Simulation summary

GGA-PBE gives a (100) slab of Si2CN4 (Aea2) (slab thickness = 8.3 Å) (remark: doubtful: it includes the strain energy of another functional's geometry) an E_surf of 1.20 J m⁻². GGA-PBEsol gives a (110) slab of zinc-blende TiC (slab thickness = 14.9 Å) an E_surf of 2.06 J m⁻². Measurements on TiC (Fm-3m) find a mean surface energy of 1.19 J/m² (polycrystal).